Computed values

According to r2SCAN with spin–orbit coupling, V2Fe3Pt4 [C2/m] has a magnetic anisotropy constant of 0.93 MJ/m³, a magnetic anisotropy energy of 0.15 meV per magnetic atom, a magnetic anisotropy field of 4.2 T, a magnetic hardness parameter of 1.93 and a bound on the energy product of 62 kJ/m³.
At the r2SCAN with spin–orbit coupling level, KCuVCl5 [C2/c] shows a magnetic anisotropy constant of 0.038 MJ/m³ and a magnetic anisotropy energy of 0.046 meV per magnetic atom.